## Hf3NiPdAuAl3 (space group P-6, No. 174)
r2SCAN results
states at Fermi level with spin-orbit coupling: 0.30 per eV per atom

## Fe3RhIr3 (space group P6_3/m, No. 176)
r2SCAN results
states at Fermi level with spin-orbit coupling: 0.74 per eV per atom
cohesive energy with spin-orbit coupling: 5.55 eV/atom

## TlAuS2 (space group P4/mbm, No. 127)
r2SCAN+rVV10 results
states at Fermi level with spin-orbit coupling: 0.03 per eV per atom

## Ta6Mo5Sn (space group Immm, No. 71)
r2SCAN results
states at Fermi level with spin-orbit coupling: 0.58 per eV per atom

## Mg7Bi (space group P-6m2, No. 187)
r2SCAN results
states at Fermi level with spin-orbit coupling: 0.38 per eV per atom

## Zr3Au2Al (space group P4/mmm, No. 123)
r2SCAN results
states at Fermi level with spin-orbit coupling: 0.77 per eV per atom

## C15 LaPt2
r2SCAN results
states at Fermi level with spin-orbit coupling: 0.34 per eV per atom
cohesive energy with spin-orbit coupling: 5.85 eV/atom

## FeAuZn (space group P4/nmm, No. 129)
r2SCAN results
states at Fermi level with spin-orbit coupling: 0.37 per eV per atom

## LaAu11Zn (space group C2/m, No. 12)
r2SCAN results
states at Fermi level with spin-orbit coupling: 0.28 per eV per atom

## LuNbOs2 (space group P4/mmm, No. 123)
r2SCAN results
states at Fermi level with spin-orbit coupling: 0.18 per eV per atom
cohesive energy with spin-orbit coupling: 6.92 eV/atom

## La2Au3In5 (space group Cmc21)
r2SCAN results
states at Fermi level with spin-orbit coupling: 0.40 per eV per atom

## SrAgBi (space group P63/mmc)
r2SCAN+rVV10 results
states at Fermi level with spin-orbit coupling: 0.02 per eV per atom

## AgCoIrO6 (space group P-31c, No. 163)
r2SCAN+U results
states at Fermi level with spin-orbit coupling: 0.48 per eV per atom

## Ti2TaNb (space group P4/mmm)
r2SCAN results
states at Fermi level with spin-orbit coupling: 1.21 per eV per atom
cohesive energy with spin-orbit coupling: 5.70 eV/atom

## Hf2Rh3Zn (space group P-3m1, No. 164)
r2SCAN results
states at Fermi level with spin-orbit coupling: 0.66 per eV per atom
cohesive energy with spin-orbit coupling: 5.77 eV/atom

## Sr4ZnIr3O12 (space group P-1, No. 2)
r2SCAN results
states at Fermi level with spin-orbit coupling: 0.36 per eV per atom